We ran rVV10 on sulfur incorporated on the tellurium sublattice (next to 3 As) in As2 Sn2 Te5 (#164) (1/20 substitution) and found that its energy of substitution is -0.18 eV.
When a neutral silicon monovacancy in Nb4 Si1 Zn1 (#124) (24-atom supercell, elemental reference states) is calculated with r2SCAN meta-GGA, the ΔE<sub>f</sub> is 3.78 eV.